With rev-vdW-DF2, we obtain for the (11-20) facet of Al2CS in R-3m (9.6 Å film) an E_vac − E_CBM of 4.62 eV.